Calculated properties

At the optB88-vdW level, RhFe4Ti5 in P4/mmm, no. 123 shows a N(E) within ~0.2 eV of EF of 0.664 states/eV per atom, a DOS spin polarization near EF of 34.15 % and a highest spin magnetic moment among all atomic sites of 0.451 μ_B. At the vdW-DF level, bcc Cr ((001) biaxial strain, ε = +1%) shows a N(E) within ~0.2 eV of EF of 0.704 states/eV per atom and an average band velocity magnitude at EF of 5.337 10⁵ m/s. According to WC, CaPt2Al in P4/mmm has a N(E) within ~0.2 eV of EF of 0.400 states/eV per atom. According to r²SCAN-L, Pt5Rh in P4/mmm, no. 123 ((001) biaxial strain, ε = +1.5%) has a N(E) within ~0.2 eV of EF of 1.860 states/eV per atom.